Sc2NiF10 (C2/m, monoclinic) by DFT (r2SCAN) -> volume 14.4 Å³/atom
AgCo2O4 (P2/c) by r2SCAN+U -> volume 12.0 Å³/atom
YScSi (I4/mmm) by revTPSS -> volume 22.5 Å³/atom
Sn2Cr2S5 (Pc, monoclinic) by r2SCAN+rVV10 -> volume 20.7 Å³/atom